{"compound": "triclinic C20H28CoNa2O26", "space_group": "P-1, No. 2", "method": "r2SCAN+U+rVV10", "mean Bader basin volume V_Bader of Na [Å³]": 8.7, "mean Bader basin volume V_Bader of Co [Å³]": 9.3, "mean Bader basin volume V_Bader of H [Å³]": 2.2, "mean Bader basin volume V_Bader of C [Å³]": 7.6, "mean Bader basin volume V_Bader of O [Å³]": 17.5}
{"compound": "tetragonal Sc3Ni2Ir", "space_group": "P4/mmm, No. 123", "method": "r2SCAN", "cell volume per atom [A^3/atom]": 15.9}
{"compound": "monoclinic La4RuRh2", "space_group": "C2/m, No. 12", "method": "r2SCAN", "L* value": 78, "redness (a*)": 1, "CIELAB b* (+ yellow, − blue)": -2, "C* value in CIELAB color space": 2}
{"compound": "tetragonal Ba2Pt4AuGe3", "space_group": "P-4m2, No. 115", "method": "r2SCAN", "L* value": 77, "redness (a*)": -7, "CIELAB b* (+ yellow, − blue)": 9, "C* value in CIELAB color space": 11}
{"compound": "orthorhombic BiScO4", "space_group": "Cmmm, No. 65", "method": "r2SCAN", "shear elastic modulus [GPa]": 79.2, "Young's modulus E [GPa]": 205, "Poisson's ratio (μ)": 0.29, "density [g/cm3]": 6.83, "bulk modulus [GPa]": 162, "elastic anisotropy (universal index)": 1.9}
{"compound": "triclinic AgTiMoO6", "space_group": "P1, No. 1", "method": "r2SCAN", "net magnetization [μ_B/atom]": 0.00}
{"compound": "orthorhombic CaRhZn", "space_group": "Imma, No. 74", "method": "r2SCAN", "unscreened free-electron (Drude) plasma energy [eV]": 3.86, "minimum Drude plasma frequency over polarization directions [eV]": 3.06, "position of the lowest plasmon resonance [eV]": 11.04, "plasmonic FOM (−Re ε/Im ε) at 633 nm": 0.42, "solar absorptance at zero transmittance [%]": 39, "visible transmittance T_vis at a film thickness of 10 nm [%]": 31}
{"compound": "monoclinic Sr2YFe2GaO7", "space_group": "Cc, No. 9", "method": "r2SCAN+U shifted to the HSE06 gap", "static index of refraction (electronic only)": 1.96, "ε_inf": 3.84, "n at 589 nm": 2.02, "Δn (long-wavelength limit)": 0.028, "double refraction for 589 nm light": 0.029, "energy at which direct absorption first reaches 1 per micrometre [eV]": 3.20}
{"compound": "Nb6AlSn", "space_group": "Pm-3", "method": "r2SCAN", "λ_dip (reflectance) [nm]": 490, "reflectivity at the dip wavelength [%]": 53}
{"compound": "triclinic K2Pu3O8(SeO3)2", "space_group": "P-1, No. 2", "method": "r2SCAN", "cell volume per atom [A^3/atom]": 16.8}
{"compound": "monoclinic Y6ZnSe5", "space_group": "C2/m, No. 12", "method": "r2SCAN", "NN Y–Zn separation [Å]": 2.80, "NN Y–Se separation [Å]": 2.90}
{"compound": "monoclinic BiMgCrO5", "space_group": "P21/c, No. 14", "method": "r2SCAN+U", "oxygen 2p occupation number per atom": 5.0, "O 2p-band center vs. VBM (occupied states) [eV]": -4.18}